DFT results

According to PBE+D3(BJ), SnZn₂GeS₆ (R3) (remark: doubtful: the gap is so narrow that the bands may be inverted) has a hole conductivity effective mass (directional harmonic mean) of 0.668 mₑ. According to DFT-PBE, the (010) face of AsSbSTe₂ (C2/m) (4.0 Å thick film) has an E_vac − E_CBM of 3.8 eV. According to DFT-PBE, AgAu₃Pt (P1) (remark: doubtful: it includes the strain energy of another functional's geometry) has a formation energy referenced to the C2/m phases of Au₄Ag and Pt₄Ag of 9.924 meV per atom. At the DFT-r2SCAN level, an O substitutional on N (O_N) (next to 6 W) in MoW₃N₄ (P6̄m2) (1 of 12 replaced) shows a substitutional energy of -0.4 eV. According to DFT-r2SCAN, Sn₂Pt₂TiZr (R3m) has a calculated width of the largest electronic gap close to E_F of 1.066 eV and a calculated energy of the lowest unoccupied state relative to the highest occupied state of 1.066 eV. At the DFT-HSE06 level, Ge substituting for Al in CaLaAlO4 (I4mm) (1 in 5) shows a calculated width of the largest electronic gap close to E_F of 4.063 eV and a calculated energy of the lowest unoccupied state relative to the highest occupied state of 0.000 eV. According to DFT (LDA), ZnCdSSe (R3m) has an a of 4.008 angstrom and a lattice parameter c of 19.69 angstrom. At the DFT-PBE level, PdAuSn8 (C2) shows a density of states N(E) averaged over approximately E_F ± 0.4 eV of 0.427 states/eV per atom. According to DFT (LDA), a neutral H interstitial in Cd2STe (P3m1) (36-atom cell) has a displacement d_max of the most displaced host atom of 0.977 angstrom. According to DFT-PBE, the (001) face of SnNiCu₂ (Cmcm) (6.5 Å thick film) has an E_surf of 1.0 J/m². At the DFT (LDA) level, the (010) face of MoSi₂C₃ (Imm2) (9.7 Å thick film) shows a density of states N(E) averaged over approximately E_F ± 0.2 eV of 0.359 states/eV per atom. According to DFT-PBE, the (100) face of Al₆Co₂RhRu₃ (P2/m) (6.2 Å thick film) (remark: doubtful: it includes the strain energy of another functional's geometry) has an E_surf of 2.4 J/m². According to r2SCAN+D3(BJ), Cd₂I₃Cl (R3̄m) has a ΔE_f of -1.0 eV atom⁻¹. According to HSE06@PBE, gold monobromide (P4₂/ncm) has a calculated minimum direct energy gap of 2.454 eV. According to MACE-MPA-0 (machine-learned potential), yttrium niobate (P2₁) has a bulk elastic modulus of 129 GPa. According to DFT-r2SCAN, a B substitutional on Si (B_Si) in alpha-quartz silicon dioxide (1 of 9 replaced) has a calculated width of the largest electronic gap close to E_F of 6.320 eV and a calculated energy of the lowest unoccupied state relative to the highest occupied state of 0.118 eV. In experiments on undoped SiO2 (quartz, P3121), the band gap is 9.0 eV (approximate).